First-principles data

Calculations on the gas-phase ligand exchange SiH3N(CH3)2 + BBr3 → SiH2BrN(CH3)2 + BHBr2 with ωB97M-V//ωB97X-D3(BJ) (remark: not checked against measurements) yield a Δ‡H at 298 K (singlet PES, referenced to separated reactants) of 21.5 kJ mol⁻¹.
With HSE06 ΔSCF on r2SCAN+rVV10 geometries, we obtain for a surface Zn atom (bonded to 4 O; 1.3 Å below the adsorbate-free surface's top heavy atom; one of 3 alike) beside intact adsorbed Mo(CO)6 on (0001)-oriented wurtzite-phase ZnO, surface-hydroxylated to 5.6 bridging OH groups/nm² (surface coverage 0.92 nm⁻²) (remark: its lab check passed, but had no case like this; the slab has an unscreened polarization field; the slab's own field lowers the top's lines by roughly 0.2 eV against the substrate's; its calibration, in a metal, may not carry over; a bond of the surface opens) a Zn 2p3/2 binding energy (referenced to the vacuum level of the adsorbate-free surface, calibrated to one measured line) of 1024.49 eV.
With PBEsol on HSE06 geometries, we obtain for Mo_{i} in wurtzite gallium nitride (space group P63mc) (charge +3, spin 3/2, about Cs symmetry, nucleus: N with 4 Ga at 2.02 to 2.07 Å and 1 Mo at 2.19 Å, 2.19 Å from the atom with the most spin, mean of 2 alike) an isotropic ¹⁴N hfcc of 1.64 MHz, a ¹⁴N dipolar HFCC A_dip (A∥ = A_iso + 2A_dip) of -0.87 MHz, a CQ(¹⁴N) of -0.37 MHz and a site spin magnetisation (Voronoi-cell integration) of 0.116 electrons.
Calculations on an isolated slab with 6 metal-atom layers built from bulk antipolar Pbca ZrO2 in the (010) orientation (indexed in a 10.1 × 5.3 × 5.1 Å basis, double-sided HF adsorption, 2 per side per 51 Å² cell) with LDA on r2SCAN+rVV10 geometries (remark: not checked against measurements) yield a γ_surf (mean of both faces, relative to the crystal and free HF at 0 K) of 0.1 J m⁻², a total energy referenced to the bulk monoclinic (P21/c) crystal and isolated HF molecules at T = 0 K of 54.3 meV per cation and an E_rel of the parent crystal (reference: bulk monoclinic P21/c) of 26.4 meV per cation.
With PBEsol on HSE06 geometries, we obtain for C on B's site next to Mg on B's site in h-BN (space group P63/mmc) (at the measured lattice, charge -1, spin 1/2, about C1 symmetry, nucleus: N with 1 C at 1.41 Å and 2 B at 1.43 to 1.46 Å, 1.41 Å from the atom with the most spin) (remark: this charge is never the stable one) an isotropic ¹⁴N hfcc of -2.43 MHz, a ¹⁴N dipolar HFCC A_dip (A∥ = A_iso + 2A_dip) of 0.63 MHz, a CQ(¹⁴N) of 1.75 MHz and a site spin magnetisation (Voronoi-cell integration) of 0.019 electrons.
With LAK with a full core hole on r2SCAN geometries, we obtain for an O atom (neighbours Ga at 1.85 Å (which has 4 O), Ga at 1.86 Å (4 O), Ga at 1.98 Å (4 O)) in amorphous Ga-Zn oxide (Ga:Zn = 2:1) (defect-free, quenched sample 7, 1 eV broadening, energy scale calibrated to ZnO's measured peak) (remark: not checked against measurements; a learned potential made the glass) an oxygen K-edge photoabsorption cross section at peak 1 of 3 of 1.19 Mb, a cross section at the 2nd of 3 maxima in the O K-edge NEXAFS of 0.93 Mb and a σ_peak (O K-edge XAS, peak 3 of 3) of 0.32 Mb.
With LDA on r2SCAN+rVV10 geometries, we obtain for a ferroelectric Pca2_1 ZrO2(001) film sandwiched between V-terminated VN(111) electrodes under short-circuit conditions (abrupt monodomain MFM stack, ferroelectric of 8 cation layers, rs-VN strained to its lattice, P with respect to cubic fluorite) (remark: the same calculation in HSE06 missed its lab check; the electrode is strained by up to 5.0%) an electron SBH at the interface on the head side of the polarization vector of 1.27 eV.
With HSE06, we obtain for the Li_{i}–Zn_{Ga} pair in beta-gallium oxide (charge +2, spin 1, on the Ga site with 4 O at a mean 1.84 Å, about Cs symmetry, nucleus: Ga with 4 O at 1.82 to 1.86 Å, 3.25 Å from the atom with the most spin, mean of 2 alike) (remark: the isotropic part lacks core polarization) a ⁶⁹Ga isotropic hyperfine coupling of -10.4 MHz and an anisotropic part (A∥ − a_iso)/2 of the ⁶⁹Ga hyperfine interaction of 0.25 MHz.
Calculations on P_{S} in zinc blende ZnS (spin magnetic moments of 0 and 1 μB in charge states +3 and +2, respectively) with r2SCAN (remark: it has rearranged away from the named sites; one charge is never the lowest (negative U); one charge would lose its carrier to a band; such values missed their lab check) yield a Franck–Condon shift dFC in charge state +2, from the geometry of charge state +3 of 2.29 eV.
Calculations on the reaction RhCl3* + H* → RhCl2* + HCl* on Si-terminated MnP-type RhSi(011) (axes b < a < c) precovered with 15.2 H per nm² (supercell area of 1.58 nm²) with harmonic transition-state theory on rev-vdW-DF2 (remark: this method missed its lab check on clean surfaces' barriers; an adsorbed state may be short-lived; the barrier may be too low, as DFT didn't follow the whole path; a lower path may have been missed; may be too fast, as any rise to the separated fragments isn't counted) yield a common logarithm of the rate constant of the forward reaction in s⁻¹ per site, at 200 °C and unit coverages of 2.1, a common logarithm of the rate constant of the forward reaction in s⁻¹ per site, at 300 °C and unit coverages of 4.3 and a common logarithm of the rate constant of the forward reaction in s⁻¹ per site, at 400 °C and unit coverages of 5.8.
With HSE06 on r2SCAN geometries, we obtain for α-Ga2O3 (R-3c) doped with Si on 6.25% of the Ga sites (2.6×10²¹ cm⁻³) (neutral dopants in a periodic supercell, undoped r2SCAN lattice parameters, without SOC) (remark: this method missed its lab check) a rigid-band optical mass m*_opt along c of the undoped crystal at matched electron density of 0.538 m_0 and an optical effective mass perpendicular to the c axis (undoped host, rigid bands, same electron concentration) of 0.501 m_0.
With r2SCAN on HSE06 geometries, we obtain for Ag_{i} in alpha-alumina (charge +2, spin 1/2, about Ci symmetry, nucleus: Al with 6 O at 1.79 to 2.10 Å, 2.3 Å from the atom with the most spin, mean of 2 alike) a quadrupole coupling constant CQ(²⁷Al) of -1.17 MHz and a site spin magnetisation (Voronoi-cell integration) of -0.005 electrons.
Calculations on Fe on Si's site in 3C-SiC (space group F-43m) (3C polytype, charge 0, spin 2, about C3v symmetry, nucleus: C with 4 Si at 1.88 to 1.89 Å, 4.75 Å from the atom with the most spin, mean of 3 alike) with r2SCAN on HSE06 geometries (remark: may be spin-contaminated) yield a site spin magnetisation (Voronoi-cell integration) of 0.004 electrons.
Calculations on an O atom (neighbours Ga at 1.88 Å (which has 4 O), Ga at 1.94 Å (4 O), In at 2.23 Å (6 O), In at 2.31 Å (6 O)) in indium gallium oxide (amorphous, 1 In per 2 Ga) (no defects, quench #3, broadening = 1 eV, energy calibrated to expt. ZnO peak) with LAK with a full core hole on r2SCAN geometries (remark: not checked against measurements; a learned potential made the glass) yield an oxygen K-edge photoabsorption cross section at peak 1 of 2 of 1.43 Mb and a cross section at the 2nd of 2 maxima in the O K-edge NEXAFS of 0.98 Mb.
With DD-r2SCAN, we obtain for Bi_{Y} in bixbyite yttrium oxide (Y site type: 6 × O at mean 2.28 Å, spin polarization 0 μB at q = 0 and 1 μB at q = -1) (remark: one charge is never the lowest (negative U)) a ΔQ in the one-dimensional configuration coordinate diagram (0/-1) of 4.95 amu^½ Å and a maximum atomic displacement between charge states 0 and -1 of 0.31 Å.
Calculations on the reaction AlCl3* → AlCl2* + Cl* on Al-terminated Al3Ti(110) precovered with 6.4 I per nm² (1.4 nm² cell) with optB88-vdW//rev-vdW-DF2 (remark: the same calculation in rev-vdW-DF2 missed its lab check on clean surfaces' barriers; an adsorbed state may be short-lived; the layer has a lower arrangement that the search missed; the saddle has no imaginary mode on a rigid slab; getting through the layer probably has a higher barrier; the saddle is mainly another motion than the bond's breaking) yield a reaction barrier measured from the adsorbed reactant of 1.62 eV.